First-principles data

Formula  Space group  Case  Theory  Remark  Result
SiC (silicon carbide)  #186  recoil event initiated on the silicon sublattice, 4H polytype, PKA on one of the inequivalent sites with 4 C nearest neighbors, 192-atom supercell at 0 K, recoil along [1 -0.01 -0.99 -0.23], 4° from the direction to a bonded neighbor, impact parameter 0.1 Å with the C atom 1.9 Å ahead, single trajectory at a PKA energy of 20.6 eV  r2SCAN molecular dynamics  -  potential energy over the perfect crystal's (at 37.42 fs) 17.46 eV; potential energy over the perfect crystal's (at 54.77 fs) 17.00 eV; potential energy over the perfect crystal's (at 84.02 fs) 15.66 eV; potential energy over the perfect crystal's (at 123 fs) 15.42 eV; potential energy over the perfect crystal's (at 184.74 fs) 14.34 eV; potential energy over the perfect crystal's (at 275.71 fs) 13.54 eV
Ge (germanium)  #227  recoil event initiated on the germanium sublattice, PKA bonded to 4 Ge, 144-atom supercell, T = 0 K, recoil about 3° off [-1-1-1] and 69° from the direction to a bonded neighbor, impact parameter 2.1 Å with the Ge atom 4.2 Å ahead, single trajectory at a PKA energy of 9.95 eV  r2SCAN molecular dynamics  -  potential energy over the perfect crystal's (at 5.19 fs) 0.32 eV; potential energy over the perfect crystal's (at 9.67 fs) 0.88 eV; potential energy over the perfect crystal's (at 11.96 fs) 1.19 eV; potential energy over the perfect crystal's (at 19.09 fs) 2.04 eV; potential energy over the perfect crystal's (at 26.62 fs) 2.77 eV; potential energy over the perfect crystal's (at 40.15 fs) 4.05 eV
Si (silicon)  #227  recoil event initiated on the silicon sublattice, E_PKA = 18.8 eV, one run, T = 0 K, 144 atoms, CN = 4 (Si), initial velocity along [-0.49 -1 -0.87], 56° off the PKA→bonded neighbor vector, impact parameter b = 1.4 Å to Si 3.6 Å ahead  HSE06 on r2SCAN geometries  not checked against measurements  potential energy over the perfect crystal's (at the trajectory's highest frame) 15.29 eV
SiGe  #216  recoil event initiated on the silicon sublattice, one 11.9 eV recoil event along [-1 1 0.2] in a 144-atom cell at 0 K, 4-fold coordinated by Ge, launched 43° from the vector to a bonded neighbour, initial line of flight passing 0.5 Å from the Si atom 3.9 Å ahead  r2SCAN molecular dynamics  -  potential energy over the perfect crystal's (at 415.93 fs) 9.13 eV; potential energy over the perfect crystal's (at 619.63 fs) 8.91 eV
Si3N4 (silicon nitride)  -  recoil event initiated on the silicon sublattice, β-Si3N4 phase, one run, 74 eV primary knock-on atom with 4 bonds to N, 182 atoms, T = 0 K, initial velocity tilted ~3° from [-1010] and at 55° to one of its bond vectors, aimed 0.9 Å off the N atom 3.2 Å ahead  RPBE on r2SCAN geometries  not checked against measurements  potential energy over the perfect crystal's (at the trajectory's highest frame) 52.00 eV
WS2 (tungsten disulfide)  -  recoil event initiated on the sulfur sublattice, 2H polytype, bonded to 3 W, 150-atom cell at 0 K, at r2SCAN+rVV10's lattice, kicked about 3° off the line of one of its bonds, away from that neighbour, 98° from pointing at a bonded neighbour, 133° from the c axis, on a line that passes 0.3 Å from the S atom 4.8 Å ahead, one trajectory after a recoil of 9.95 eV  HSE06 on r2SCAN geometries  not checked against measurements  potential energy over the perfect crystal's (at the trajectory's highest frame) 9.51 eV
SiO2 (silica)  -  recoil event initiated on the oxygen sublattice, α-quartz type, 2-fold Si coordination, 180 atoms per supercell, 0 K, a single 14.3 eV knock-on event about 3° off [0001], at 68° to the vector to a bonded atom, aimed 1.2 Å wide of the O atom 3.0 Å downrange  r²SCAN  not checked against measurements  potential energy over the perfect crystal's (at the trajectory's highest frame) 11.96 eV
GaAs (gallium arsenide)  #216  recoil event initiated on the arsenic sublattice, PKA bonded to 4 Ga, 144-atom supercell, T = 0 K, recoil about 3° off [111] and 68° from the direction to a bonded neighbor, impact parameter 2.1 Å with the Ga atom 4.2 Å ahead, single trajectory at a PKA energy of 11.9 eV  HSE06 on r2SCAN geometries  not checked against measurements  potential energy over the perfect crystal's (at the trajectory's highest frame) 11.01 eV
MgO  Fm-3m  recoiling Mg atom, bonded to 6 O, 184-atom cell at 0 K, kicked about 3° off [111], 52° from pointing at a bonded neighbour, on a line that passes 0.2 Å from the O atom 3.6 Å ahead, one trajectory after a recoil of 67.5 eV  RPBE on r2SCAN geometries  not checked against measurements  potential energy over the perfect crystal's (at the trajectory's highest frame) 45.73 eV
MoS2 (molybdenum disulphide)  -  recoil event initiated on the molybdenum sublattice, 2H polytype, bonded to 6 S, 150-atom cell at 0 K, at r2SCAN+rVV10's lattice, kicked about 3° off the line of one of its bonds, towards that neighbour, 3° from pointing at a bonded neighbour, 130° from the c axis, on a line that passes 0.1 Å from the S atom 2.4 Å ahead, one trajectory after a recoil of 17.2 eV  r²SCAN  not checked against measurements  potential energy over the perfect crystal's (at the trajectory's highest frame) 14.80 eV
AlN (aluminum nitride)  #186  recoil event initiated on the nitrogen sublattice, wurtzite, PKA bonded to 4 Al, 192-atom supercell at 0 K, recoil direction [-0.79 -0.21 1 -0.34], 40° from the direction to a bonded neighbor, impact parameter 1.2 Å with the Al atom 1.5 Å ahead, single trajectory at a PKA energy of 29.7 eV  HSE06 on r2SCAN geometries  not checked against measurements  potential energy over the perfect crystal's (at the trajectory's highest frame) 23.49 eV
Si2N2O (disilicon dinitride oxide)  -  recoil event initiated on the oxygen sublattice, sinoite-type, a > b > c, coordinated by 2 Si, 200-atom cell, T = 0 K, initial velocity along [-0.25 0.08 -1], 75° from a bond vector toward a neighbor, aimed to miss the Si atom 4.8 Å ahead by 0.5 Å, one run at a recoil energy of 10.9 eV  r2SCAN molecular dynamics  -  potential energy over the perfect crystal's (at 2.94 fs) 0.68 eV; potential energy over the perfect crystal's (at 3.92 fs) 1.09 eV; potential energy over the perfect crystal's (at 5.91 fs) 2.00 eV; potential energy over the perfect crystal's (at 9.01 fs) 3.53 eV; potential energy over the perfect crystal's (at 12.38 fs) 5.17 eV; potential energy over the perfect crystal's (at 19.06 fs) 7.56 eV
HfO2 (hafnia)  -  recoil event initiated on the hafnium sublattice, monoclinic baddeleyite structure, axes a < b < c, β = 99°, bonded to 7 O, 192-atom cell at 0 K, kicked along [1 0.27 -0.19], 39° from pointing at a bonded neighbour, on a line that passes 0.9 Å from the O atom 4.3 Å ahead, one trajectory after a recoil of 11.9 eV  PBEsol on r2SCAN geometries  not checked against measurements; may be off, as a trajectory didn't conserve energy well  potential energy over the perfect crystal's (at the trajectory's highest frame) 9.19 eV
Al2O3  -  recoiling Al atom, corundum structure, bonded to 6 O, 190-atom cell at 0 K, kicked about 3° off [11-20], 29° from pointing at a bonded neighbour, on a line that passes 0.2 Å from the Al atom 4.8 Å ahead, one trajectory after a recoil of 42.8 eV  RPBE on r2SCAN geometries  not checked against measurements  potential energy over the perfect crystal's (at the trajectory's highest frame) 27.59 eV
C  Fd-3m  recoiling C atom, bonded to 4 C, 184-atom cell at 0 K, kicked about 3° off [100], 52° from pointing at a bonded neighbour, on a line that passes 0.2 Å from the C atom 3.5 Å ahead, one trajectory after a recoil of 32.6 eV  HSE06 on r2SCAN geometries  not checked against measurements  potential energy over the perfect crystal's (at the trajectory's highest frame) 30.63 eV